First-principles data

Formula  System  Method  Remark  Result
bare Mo(110) versus amorphous SiO2 with 4.1 OH per nm²  initial uptake of trichloro(cyclopentadienyl)hafnium with no inhibitor, precursor at 10 Pa  transition-state theory on r2SCAN+rVV10 (no better than guessing on published processes)  this method missed its lab check on sticking probabilities; first steps on ideal surfaces, not a film's selectivity; one patch of a glass that a learned potential made; the slab has a lower form; this approach missed its lab check on selectivity; uptake on Mo(110) may be too high; uptake on SiO2 may be too low  log10 of the uptake rate ratio of Mo(110) to SiO2 at 150 °C 1.2; log10 of the uptake rate ratio of Mo(110) to SiO2 at 250 °C 2.2; log10 of the uptake rate ratio of Mo(110) to SiO2 at 350 °C 2.8
the reaction Cu(P(CH3)3)(acac)* → Cu(P(CH3)3)* + acac* on Al-terminated θ-CuAl2(001)  acac: acetylacetonate  harmonic transition-state theory on optB88-vdW//rev-vdW-DF2  the same calculation in rev-vdW-DF2 missed its lab check on barriers; a bond is so stretched that an adsorbate may be little more than its pieces; the barrier may be too low, as DFT didn't follow the whole path  log10 of the forward rate constant in s⁻¹ at 200 °C 10.6; log10 of the forward rate constant in s⁻¹ at 300 °C 10.9; log10 of the forward rate constant in s⁻¹ at 400 °C 11.2
reaction CCHC* → CHC* + C* on Rh(111) precovered with 4.0 CO per nm²  periodic surface cell of 1.01 square nanometres  r2SCAN+rVV10//rev-vdW-DF2  not checked against measurements; the slab's lower magnetic state isn't used  surface reaction energy ΔE, each adsorbate in its own cell 0.04 eV
antipolar Pbca phase of ZrO2 with Co substituted on 6.25% of the cation sites and 3.12% of the O sites vacant for charge compensation  zero stress, one Zr30Co2O62 special quasirandom structure (SQS)  r2SCAN+rVV10  not checked against measurements  shortest pseudocubic lattice parameter 5.022 Å; intermediate edge length of the pseudocubic cell 5.101 Å; long-axis lattice parameter of the pseudocubic cell 5.246 Å